First-principles data

At the r2SCAN+rVV10 level, I4In2Zn [P21, monoclinic] shows a calculated band gap of 2.42 eV.
According to DFT-PBE, CuGd2O5Rb [P4/mbm, tetragonal] has a theoretical density of 7.15 g cm⁻³ and a cohesive energy (E_coh) of 5.30 eV/atom.
At the DFT-r2SCAN level, Sc2Sb [P4/nmm] shows a shear modulus of 47 GPa and an E-modulus of 117 GPa.
At the DFT-r2SCAN level, Lu2WO5 [C2/m] shows a mean atomic volume of 12.7 A^3/atom.